[HSE06 on r2SCAN geometries] amorphous InGaZnO4 (cooled at 270 K/ps), In atom (neighbours O at 2.11, 2.18, 2.20, 2.21, 2.33 and 2.49 Å; nearest metal Ga at 3.11 Å; 4.25 Å from the defect) at an O vacancy holding one H (charge 0; as H on metal; the missing O was bonded to 2 In and 1 Ga; nearest metals Ga at 1.9 Å, In at 2.3 Å, Zn at 2.7 Å, In at 2.7 Å and In at 3.6 Å) (remark: not checked against measurements; a learned potential made the glass; it may ionize in a larger cell; this method's Ga and In couplings were 30 to 70% too small in two measured radicals; the isotropic part lacks core polarization; this form is never the stable one in HSE06): isotropic hyperfine interaction with the indium-115 nucleus = 200 MHz, principal value of A(¹¹⁵In) with the smallest magnitude = 197 MHz, ¹¹⁵In hyperfine coupling tensor principal component (intermediate in magnitude) = 197 MHz, A_max(¹¹⁵In) (hyperfine principal value of largest magnitude) = 206 MHz